{"compound": "orthorhombic Bi2O3 (bismuth oxide)", "space_group": "Cmce", "method": "hybrid DFT (HSE06)", "calculated smallest valence-to-conduction band separation at the same k-point [eV]": 2.98, "volumetric mass density [g/cm³]": 8.48, "expt.": "Bi2O3 (monoclinic, P21/c): density 9.04 g/cm³; Bi2O3 (β, tetragonal, P-421c): band gap 2.58 eV"}
{"compound": "rhombohedral MgAl2Te4", "space_group": "R-3m", "system": "temperature: 300", "method": "r2SCAN+rVV10", "lattice thermal conductivity κL in the c direction at 300 K from the phonon BTE with the r2SCAN functional [W/(m K)]": 1.35}
{"compound": "monoclinic MgFeV2O7", "space_group": "Cc", "method": "r2SCAN+U", "V/N [Å^3/atom]": 13.5}
{"compound": "Hf2BeGeTe", "space_group": "P-6m2", "method": "r2SCAN+rVV10", "volumetric mass density [g/cm³]": 10.44, "decomposition energy ΔEd (compound minus competing phases) [meV atom⁻¹]": 47, "cohesive energy Ec [eV atom⁻¹]": 5.45, "electronic density of states at the Fermi level N(EF) [per eV per atom]": 0.23}
{"compound": "orthorhombic TaON (tantalum oxynitride)", "space_group": "Pca2_1", "method": "rev-vdW-DF2", "magnetic moment [μB per atom]": 0.00}
{"compound": "rhombohedral Ga2PSe", "space_group": "R3m", "method": "r2SCAN+rVV10", "volumetric mass density [g/cm³]": 4.65, "cohesive energy Ec [eV atom⁻¹]": 3.65}
{"compound": "tetragonal HoRuAsO", "space_group": "P4/nmm", "method": "DFT (r2SCAN)", "volumetric mass density [g/cm³]": 9.21, "decomposition energy ΔEd (compound minus competing phases) [meV atom⁻¹]": -30, "electronic density of states at the Fermi level N(EF) [per eV per atom]": 0.23}
{"compound": "Sc3MoO6", "space_group": "R-3", "method": "r2SCAN+U", "E_form [eV atom⁻¹]": -3.42}